Computed values

Calculations on an O adlayer on a monolayer Rh film on Ir(111) under an imposed strain of +2% with PET-MAD (a learned potential) yield a O adsorption energy at 1/4 ML of -3.04 eV, a O adsorption energy from 1/4 to 1/2 ML of -2.51 eV, a O adsorption energy from 1/2 to 1 ML of -1.59 eV and a upright O vibration at 1/4 ML of 469 cm⁻¹. With r2SCAN (our DFT code, free layers: 2, layers: 4, spin orbit: False), we obtain for oxygen on a monolayer of Ti on W(110) at +1% strain a O adsorption energy at 1/4 ML of -6.11 eV and a change in work function at 1/4 ML of -0.11 eV. With PET-MAD (a learned potential), we obtain for an O adlayer on a monolayer Al film on Pt(111) under an imposed strain of +6% a O adsorption energy at 1/4 ML of -5.50 eV, a O adsorption energy from 1/4 to 1/2 ML of -5.96 eV, a O adsorption energy from 1/2 to 1 ML of -6.68 eV and a upright O vibration at 1/4 ML of 468 cm⁻¹. Calculations on oxygen on Be(0001) at -4.9% strain with BEEF-vdW (Quantum ESPRESSO) yield a O adsorption energy at 1/4 ML of -3.45 eV, a O adsorption energy from 1/4 to 1/2 ML of -2.50 eV, a O adsorption energy from 1/2 to 1 ML of 0.577 eV, a change in work function at 1/4 ML of 0.68 eV and a upright O vibration at 1/4 ML of 547 cm⁻¹.